Simulation summary

## hydrogen adatom on free-standing single-layer 1T-ZrSe$_2$
dielectric-dependent range-separated hybrid r2SCAN results
remark: depends on the cell's size; the same atoms are lower as another defect; such values missed their lab check
transition level above valence band (0/-1): 1.36 eV
transition level below conduction band (0/-1): 0.46 eV
transition level relative to the vacuum level (0/-1): -5.14 eV

## reaction Ir(MeCp)(chd)(g) + 63/2 H2O2(g) → Ir(s) + 12 CO2(g) + 39 H2O(g), chd: 1,3-cyclohexadiene
r2SCAN+rVV10//rev-vdW-DF2 results
remark: this method missed its lab check, putting depositions too far uphill
electronic reaction energy: -101.66 eV
reaction free energy with each gas at 1 bar (200 °C): -114.29 eV
reaction free energy with each gas at 1 bar (300 °C): -116.79 eV
reaction free energy with each gas at 1 bar (400 °C): -119.22 eV

## amorphous In-Ga-Zn-O (In:Ga:Zn = 5:1:6), O atom (bonded to 2 In, 1 Ga and 1 Zn at 1.92 to 2.25 Å), defect-free, quenched sample 2
HSE06 on r2SCAN geometries results
remark: such values missed their lab check; a learned potential made the glass; the sign means little, as η is near 1
quadrupole coupling C_Q of ¹⁷O: 2.96 MHz

## ZnO(0001) (wurtzite, hydroxylated, 5.6 bridging OH/nm²), O atom (in CH4InO; bonded to H and In, and to Zn of the surface) of the adsorbed product of the step O-InMe2* + H2O → O-InMe(OH)* + CH4 (earlier: InMe3 binds at O-H and loses Me as CH4), coverage 0.92 per nm²
HSE06 ΔSCF on r2SCAN+rVV10 geometries results
remark: not checked against measurements; the slab has an unscreened polarization field; the product may have lower forms
core-level O 1s binding-energy shift (relative to O bonded to 2 H in gaseous H2O): -5.21 eV

## B1 MgO, substitutional Ti on the Mg site, charge +2, no free-carrier scattering, 1e20 defects/cm³
HSE06 (partly with r2SCAN force constants) + T-matrix and Boltzmann transport results
remark: the same calculation in r2SCAN missed its lab check on dopants that give free carriers
mean phonon-defect scattering rate from the mass change alone (2 THz): 0.097 ns⁻¹
mean phonon-defect scattering rate from the mass change alone (3 THz): 0.62 ns⁻¹
mean phonon-defect scattering rate from the mass change alone (4 THz): 2.8 ns⁻¹
mean phonon-defect scattering rate from the mass change alone (6 THz): 54 ns⁻¹
mean phonon-defect scattering rate from the mass change alone (8 THz): 48 ns⁻¹
mean phonon-defect scattering rate from the mass change alone (12 THz): 15 ns⁻¹

## the reaction AlHF* → AlH* + F* on Al-terminated RuAl(100)
RPBE//rev-vdW-DF2 results
remark: this method puts whole depositions too far uphill
reaction energy (each species adsorbed separately): 0.13 eV

## 4H-CSi (#186), substitutional Be on the C site, on the quasi-cubic site of C, net spin 1 μB at charge +3 and 0 μB at charge +2
DD-r2SCAN results
remark: it has rearranged away from the named sites
transition level above valence band (+3/+2): 0.99 eV
transition level below conduction band (+3/+2): 2.51 eV

## a-InGaZnO$_4$ at a low density of 4.75 g/cm³, Zn atom (bonded to 4 O; 3.14 Å from the defect) at an O vacancy (charge +2; the missing O was bonded to 1 In, 1 Ga and 2 Zn; nearest metals Zn at 2.0 Å, Ga at 2.1 Å, Zn at 2.1 Å, In at 2.9 Å and Zn at 3.1 Å)
r2SCAN results
remark: such values missed their lab check; a learned potential made the glass
quadrupole coupling C_Q of ⁶⁷Zn: 31.1 MHz
field-gradient asymmetry η: 0.85

## AlCl₃/m-HfO₂(1̄11) adsorption system, fluorinated surface with 18.3 fluorine atoms/nm², coverage 0.76 × 10¹⁴ cm⁻², molecular state
r2SCAN+rVV10 results
remark: the surface is metastable, as it has a lower form; a bond of the surface opens
net Bader charge on the adsorbate: 0.16 e
vacuum level shift on adsorption: -0.16 eV

## Nb (Im-3m), in shear on (112) along [-1-11], other stresses relaxed
r2SCAN results
remark: the structure may change to another form before the highest stress
volume change (at 14% shear strain): 0.6 %
volume change (at 17.5% shear strain): 0.8 %
volume change (at 21% shear strain): 1.2 %
volume change (at 22.8% shear strain): 1.3 %
volume change (at 24.5% shear strain): 1.5 %

## Cu (#225), P solute substituting for Cu at the edge dislocation with Burgers vector 1/2⟨110⟩, Burgers vector 1/2⟨110⟩, line along ⟨112⟩, glide plane (111), one defect per 8.7 Å of line
PBEsol results
distance from P to its nearest atom (in the bulk): 2.52 Å
Löwdin charge of P (in the bulk): -0.86 e

## α-quartz O$_2$Si, Au interstitial, net spin 1 μB at charge 0 and 0 μB at charge -1, in a metastable form at charge 0
HSE06 results
remark: one charge is never the lowest (negative U); such energies were too low in their lab check
vertical emission energy if radiative (electron capture at charge 0): 3.60 eV
vertical photoionization energy (electron release from charge -1): 5.58 eV
vertical emission energy if radiative (hole capture at charge -1): 2.25 eV
vertical photoionization energy (hole release from charge 0): 4.22 eV

## HCl on the Si-precovered (7.3 atoms nm⁻²), Si-terminated tetragonal MoSi$_2$(112) surface, 1.24 nm² cell
rev-vdW-DF2 results
remark: the search may have missed a lower arrangement of the layer
net Bader charge on the adsorbate: -0.15 e
work function change on adsorption: 0.17 eV
highest harmonic wavenumber of the adsorbate: 1795 cm-1

## bare TiN(100), reaction [C8H10N]* + Ru(EtCp)2 → EtCp* + [C8H10N]Ru(EtCp)* (Ru(EtCp)2 = bis(ethylcyclopentadienyl)ruthenium) at a full inhibitor layer of N,N-dimethylaniline (bound by PhNMe2 → C8H10N* + ½ H2; 2.2 per nm²), 1.78 nm² cell
r2SCAN+rVV10 results
remark: not checked against measurements; from a constrained structure, not a true saddle
transition-state energy (relative to the separated reactants): 6.31 eV

## AlMe3 adsorbed on bare Ge(100), with buckled dimers (p(2×2)), coverage 0.78 per nm², intact
rev-vdW-DF2//r2SCAN+rVV10 results
remark: the same calculation in r2SCAN+rVV10 missed its lab check; counts from the monomer, though the vapour can be largely dimers; at best metastable, as a reacted form is lower in r2SCAN+rVV10
adsorption energy (negative if bound): -0.58 eV

## bare NiSi (010) substrate (Pnma axes, b < a, c), surface Si atom (bonded to 4 Ni and Si, and to Br of the adsorbate; 0.1 Å above the adsorbate-free surface's top heavy atom) beside reacted HBr (split into Br (on Si) and H (on Si)), coverage 0.89 per nm²
r2SCAN on r2SCAN+rVV10 geometries results
remark: the thin slab distorts; the surface is metastable, as it has a lower form; other products may be lower
Bader charge of Si (ground state): 0.78 e
Bader charge of Si (with the core hole, counting its charge): -0.08 e